Simulation summary

Within PBEsol, GaPO4 in I-4 is found to have a ΔEf of -2.21 eV per atom. In the lab, GaPO4 (trigonal, P3121) shows a formation enthalpy of -1413 kJ/mol, or -2.441 eV/atom.
lutetium yttrium oxide (LuYO4) in Cm was studied in BLYP, where its ΔEf equals -3.12 eV per atom.
copper indium gallium oxide (Cu4In3GaO8) in P-3m1 was studied in PBEsol, where its ΔEf equals -1.17 eV per atom.
Within WC, BaSr3Cl4Br4 in I4mm (remark: doubtful: it includes the strain energy of another functional's geometry) is found to have a ΔEf of -2.43 eV per atom.
La3Ni2Au2 intermetallic in C2/m was studied in rev-vdW-DF2 (remark: doubtful: it includes the strain energy of another functional's geometry), where its ΔEf equals -0.65 eV per atom.
Within BEEF-vdW, potassium thallium indium iodide (K3Tl2InI6) in Cm is found to have a ΔEf of -1.24 eV per atom.
Within HSE06, Mg4ZnAl in I422 is found to have a ΔEf of -0.02 eV per atom.
Within WC, Ti2RuAl intermetallic in Immm is found to have a ΔEf of -0.49 eV per atom.